Simulation summary

Crystal, Symmetry, System, Method, Remark, Result
Fe2Pt2Pd5, C2/m, "(001) surface, 7.8 Å film", DFT (r2SCAN), -, average DOS within approximately ±0.2 eV of the Fermi level 0.727 states/eV per atom; spin polarisation of the electronic states near the Fermi level -41.61 %; largest local spin magnetic moment μ_spin 3.529 μB
Fe5Zn, Cmmm, "(010) surface, 11.8 Å film", MS-PBEl, -, average DOS within approximately ±0.2 eV of the Fermi level 0.786 states/eV per atom; spin polarisation of the electronic states near the Fermi level -33.92 %; largest local spin magnetic moment μ_spin 2.854 μB
GdPdTl, P-62m, "(10-10) surface, 13.3 Å film", DFT (PBEsol), -, average DOS within approximately ±0.2 eV of the Fermi level 0.903 states/eV per atom; spin polarisation of the electronic states near the Fermi level -21.93 %; largest local spin magnetic moment μ_spin 6.996 μB
Fe-Co-Ga compound FeCo6Ga3, P21/m, "(010) surface, slab thickness = 8.0 Å", vdW-DF-cx, -, average DOS within approximately ±0.2 eV of the Fermi level 1.041 states/eV per atom; spin polarisation of the electronic states near the Fermi level -51.96 %; largest local spin magnetic moment μ_spin 2.827 μB
Ti-Ir-Al compound TiIrAl2, I-4m2, "(100) surface, slab thickness = 9.7 Å", r2SCAN+SOC, -, average DOS within approximately ±0.2 eV of the Fermi level 0.578 states/eV per atom
vanadium niobium tantalum carbide V2NbTa2C5, I4/mmm, -, r2SCAN+SOC, -, average DOS within approximately ±0.2 eV of the Fermi level 0.460 states/eV per atom
Sr-Pt-Zn compound SrPtZn, P-62m, "(10-10) surface, slab thickness = 12.5 Å", DFT (PBEsol), -, average DOS within approximately ±0.2 eV of the Fermi level 0.302 states/eV per atom
Ag-Al compound Ag4Al5, P-1, "(100) surface, slab thickness = 4.0 Å", HSE12, -, average DOS within approximately ±0.2 eV of the Fermi level 0.354 states/eV per atom
Zr-Pd-Cu compound ZrPd2Cu, -, "(100) thin film, ~8 Å slab cut parallel to {110} of the tetragonal parent structure, with Ag occupying the outermost Cu sites", DFT (PBEsol), -, average DOS within approximately ±0.2 eV of the Fermi level 0.861 states/eV per atom
niobium telluride NbTe5, Cmcm, "ultrathin sheet, 2 ML", HSE06+D3(BJ), -, average DOS within approximately ±0.2 eV of the Fermi level 0.328 states/eV per atom
Ti2Co2NiSi4, P-3m1, -, DFT (r2SCAN), -, average DOS within approximately ±0.2 eV of the Fermi level 0.479 states/eV per atom
Mg3TaPd4, P4/mmm, "(110) surface, 10.3 Å film", DFT (PBEsol), doubtful, average DOS within approximately ±0.2 eV of the Fermi level 0.473 states/eV per atom
Zr-Ru compound Zr5Ru, P4/mmm, -, hybrid DFT (HSE06), -, average DOS within approximately ±0.2 eV of the Fermi level 0.776 states/eV per atom
Ta5Cu, C2/m, "(110) surface, 6.4 Å film", DFT (PBEsol), -, average DOS within approximately ±0.2 eV of the Fermi level 0.991 states/eV per atom
Ti3V, -, "(110) film, about 11 Å thick, with Zr for the outermost Ti", DFT (r2SCAN), "doubtful: the average over energy may be far from the value at the Fermi level itself, and can even change the other way", average DOS within approximately ±0.2 eV of the Fermi level 1.229 states/eV per atom
barium calcium antimonide BaCaSb, P4/nmm, "(001) surface, slab thickness = 17.6 Å", hybrid DFT (HSE06), -, average DOS within approximately ±0.2 eV of the Fermi level 1.504 states/eV per atom
Ir-Rh-In compound IrRh2In4, R-3m, "(10-11) surface, slab thickness = 7.7 Å", r2SCAN+SOC, -, average DOS within approximately ±0.2 eV of the Fermi level 0.602 states/eV per atom
Fe-Pt-Ni compound Fe4Pt3Ni, P4/mmm, "(110) surface, slab thickness = 3.8 Å", HSEsol, "doubtful: the cells may be in different spin or electronic states, so their differences needn't come from the stated change", average DOS within approximately ±0.2 eV of the Fermi level 0.337 states/eV per atom; spin polarisation of the electronic states near the Fermi level -17.15 %; largest local spin magnetic moment μ_spin 3.565 μB
hafnium vanadium carbide Hf2V2C3, C2/m, "(001) surface, slab thickness = 14.9 Å", DFT (r2SCAN), -, average DOS within approximately ±0.2 eV of the Fermi level 0.406 states/eV per atom; spin polarisation of the electronic states near the Fermi level 31.90 %; largest local spin magnetic moment μ_spin 1.262 μB
hafnium indium nitride Hf6InN, R-3, "(11-20) surface, slab thickness = 4.2 Å", DFT (r2SCAN), -, average DOS within approximately ±0.2 eV of the Fermi level 0.946 states/eV per atom
Mg-Ir-Pt-In compound Mg4IrPtIn2, P-6m2, "(11-20) surface, slab thickness = 11.5 Å", HSE12, -, average DOS within approximately ±0.2 eV of the Fermi level 0.442 states/eV per atom
YPd2Ga, -, "(100) film, about 7 Å thick, with In for the outermost Ga", BEEF-vdW, -, average DOS within approximately ±0.2 eV of the Fermi level 0.624 states/eV per atom
manganese gold carbide Mn2AuC, R-3m, -, WC, -, average DOS within approximately ±0.2 eV of the Fermi level 0.616 states/eV per atom; ⟨vF⟩ 2.954 10⁵ m/s; spin polarisation of the electronic states near the Fermi level -18.20 %; largest local spin magnetic moment μ_spin 2.407 μB
Rh-Pt-Al compound Rh3PtAl4, P4/mmm, -, r2SCAN+SOC, -, average DOS within approximately ±0.2 eV of the Fermi level 0.296 states/eV per atom